DFT results

A neutral Ti-on-Fe antisite defect (Ti(Fe)) (site 2 of 4) in Ti3Fe8Pt in #156 (supercell size: 36 atoms, reference: pure elements) was studied in PET-OMat-S (machine-learned potential), where its formation energy equals -0.3 eV.

Within SevenNet-0 (machine-learned potential), a neutral Ge-on-Si antisite defect (Ge(Si)) (site 2 of 2) in Ge5Si2C in #8 (supercell size: 32 atoms, reference: pure elements) is found to have a formation energy of 0.0 eV.

When Rb (bcc, Im-3m) is measured, the vacancy formation energy is 0.31 eV (equilibrium heat capacity). A neutral vacancy (Vac(Rb)) in hcp rubidium (supercell size: 36 atoms, reference: pure elements) was studied in DFT (LDA) (remark: doubtful: it includes the strain energy of another functional's geometry), where its formation energy equals 0.8 eV.

Within DFT-r2SCAN, a neutral Ga vacancy defect (Vac(Ga)) (site 1 of 2) in ScInGaN3 in #5 (supercell size: 36 atoms, reference: pure elements) is found to have a formation energy of 5.3 eV.